Relaxed structures from a DFT study of P on In's site next to a vacancy of In in InP (F-43m)

They can include metastable forms, forms that only their symmetry keeps from distorting, and reference structures, such as a clean host or a free molecule. Many lattices were held, and may come from another functional. Learned potentials proposed many of the starting structures, and made any amorphous part.

A supercell with the defect (106 In and 109 P atoms, charge -1), relaxed in r2SCAN:
215
Lattice="0 0 17.7201 0 17.7203 0 -17.7203 0 0" pbc="T T T"
In -2.899 2.891 0.041
P -0.01 17.656 0.009
P -16.436 1.285 1.275
P -13.366 4.34 1.431
P -16.23 13.315 1.445
P -13.264 16.276 1.432
P -1.35 16.418 1.35
P -10.349 1.465 1.457
P -4.456 1.478 1.48
P -7.389 4.434 1.469
P -1.473 4.44 1.471
P -16.243 7.381 1.468
P -10.361 7.368 1.463
P -4.426 7.383 1.47
P -7.377 10.348 1.466
P -1.472 10.339 1.472
P -13.293 10.351 1.46
P -10.346 13.299 1.469
P -4.384 13.336 1.469
P -7.399 16.239 1.473
In -8.879 0.004 2.943
In -2.946 0.053 2.945
In -11.826 2.943 2.921
In -0.044 2.89 2.897
In -14.77 5.874 2.919
In -8.874 5.907 2.948
In -17.713 8.859 2.946
In -11.826 8.86 2.939
In -5.91 8.86 2.946
In -14.764 11.826 2.94
In -8.871 11.819 2.943
In -2.947 11.817 2.946
In -17.671 14.8 2.915
In -11.831 14.783 2.93
In -5.911 14.775 2.94
In -14.808 17.661 2.886
In -5.929 2.968 2.963
In -2.958 5.912 2.957
P -13.349 1.465 4.368
P -7.391 1.471 4.429
P -16.258 4.368 4.37
P -10.354 4.421 4.419
P -4.433 4.433 4.433
P -13.304 7.365 4.41
P -7.388 7.382 4.426
P -1.47 7.382 4.427
P -16.243 10.346 4.419
P -10.343 10.333 4.421
P -4.426 10.34 4.425
P -13.29 13.296 4.424
P -7.381 13.292 4.421
P -1.47 13.336 4.384
P -16.247 16.247 4.446
P -10.349 16.244 4.423
P -4.399 16.244 4.398
P -1.48 1.477 4.456
In -17.718 0 5.937
In -11.848 0.003 5.881
In -5.893 0.003 5.894
In -14.777 2.94 5.901
In -8.873 2.951 5.907
In -2.963 2.967 5.929
In -17.714 5.875 5.878
In -11.821 5.905 5.906
In -5.913 5.908 5.913
In -14.771 8.853 5.898
In -8.867 8.86 5.905
In -2.947 8.859 5.909
In -17.716 11.838 5.886
In -11.818 11.812 5.905
In -5.909 11.815 5.907
In -14.755 14.761 5.923
In -8.867 14.77 5.902
In -2.943 14.774 5.909
P -16.238 1.475 7.398
P -10.357 1.472 7.373
P -4.428 1.471 7.392
P -13.297 4.421 7.376
P -7.387 4.424 7.387
P -1.467 4.432 7.39
P -16.247 7.365 7.375
P -10.34 7.381 7.383
P -4.425 7.381 7.388
P -13.298 10.331 7.38
P -7.384 10.336 7.384
P -1.466 10.347 7.376
P -16.25 13.293 7.388
P -10.341 13.291 7.381
P -4.423 13.292 7.38
P -13.293 16.25 7.39
P -7.377 16.247 7.376
P -1.475 16.237 7.397
In -14.762 -0.001 8.902
In -2.942 0.003 8.88
In -11.836 2.934 8.881
In -17.712 2.956 8.883
In -5.908 2.95 8.873
In -14.772 5.888 8.877
In -8.87 5.898 8.869
In -2.947 5.906 8.874
In -17.712 8.859 8.872
In -11.822 8.856 8.866
In -5.905 8.86 8.866
In -14.764 11.819 8.871
In -8.864 11.818 8.864
In -2.943 11.818 8.87
In -17.696 14.787 8.892
In -11.814 14.768 8.877
In -5.903 14.77 8.866
In -8.871 17.719 8.87
P -10.342 4.423 10.341
P -13.293 7.378 10.346
P -7.384 7.381 10.34
P -10.339 10.334 10.339
P -4.421 10.333 10.343
P -7.381 13.291 10.34
P -1.47 13.298 10.346
P -4.425 16.244 10.348
P -13.287 1.47 10.37
P -7.374 1.471 10.356
P -1.455 1.463 10.352
P -16.222 4.4 10.369
P -4.419 4.42 10.354
P -1.461 7.366 10.362
P -16.252 10.357 10.363
P -13.307 13.303 10.353
P -16.233 16.241 10.37
P -10.358 16.261 10.357
In -5.881 0.003 11.848
In -8.883 2.934 11.834
In -2.921 2.943 11.826
In -17.716 5.853 11.849
In -11.837 5.875 11.836
In -5.906 5.905 11.819
In -14.767 8.861 11.827
In -8.866 8.857 11.821
In -2.939 8.86 11.826
In -11.814 11.827 11.813
In -5.905 11.812 11.817
In -8.878 14.769 11.813
In -2.933 14.782 11.829
In -17.596 0.108 11.882
In -14.841 2.84 11.912
In -17.693 11.881 11.865
In -14.66 14.875 11.905
In -11.918 17.634 11.917
P -10.372 1.471 13.287
P -4.369 1.466 13.348
P -13.292 4.383 13.294
P -7.377 4.421 13.295
P -16.241 7.369 13.298
P -10.347 7.379 13.293
P -4.41 7.365 13.304
P -7.381 10.333 13.297
P -13.305 10.361 13.303
P -1.461 10.35 13.293
P -10.356 13.307 13.307
P -4.424 13.296 13.29
P -16.242 13.402 13.347
P -7.391 16.251 13.293
P -1.435 16.275 13.263
P -1.429 4.336 13.369
P -15.99 1.214 13.488
P -13.505 16.45 13.496
In -17.52 2.786 14.701
In -11.909 14.88 14.658
In -8.902 0.001 14.762
In -11.907 2.845 14.846
In -5.902 2.941 14.775
In -14.756 5.868 14.756
In -8.874 5.892 14.771
In -2.918 5.873 14.769
In -17.708 8.861 14.764
In -11.828 8.863 14.766
In -5.898 8.855 14.768
In -8.873 11.823 14.762
In -2.94 11.826 14.763
In -14.777 11.871 14.777
In -5.923 14.763 14.755
In -2.886 17.663 14.807
In -17.693 14.922 14.863
P -13.483 1.224 15.996
P -7.399 1.477 16.238
P -16.243 4.395 16.242
P -10.365 4.406 16.224
P -13.297 7.37 16.241
P -7.373 7.369 16.248
P -1.469 7.381 16.242
P -16.239 10.346 16.238
P -4.42 10.347 16.243
P -10.363 10.359 16.25
P -7.389 13.295 16.249
P -1.446 13.314 16.231
P -13.347 13.403 16.24
P -10.373 16.244 16.231
P -4.447 16.249 16.246
P -4.371 4.37 16.257
P -1.274 1.286 16.435
P -16.369 16.645 16.365
In -14.701 2.793 17.523
In -11.881 0.111 17.597
In -5.938 0.003 17.716
In -8.882 2.959 17.714
In -17.698 5.895 17.697
In -11.847 5.856 17.717
In -5.879 5.877 17.714
In -14.764 8.861 17.708
In -8.874 8.861 17.712
In -2.947 8.86 17.712
In -17.714 11.819 17.714
In -5.888 11.84 17.715
In -11.865 11.882 17.691
In -8.894 14.789 17.694
In -2.916 14.801 17.67
In -14.864 14.924 17.688
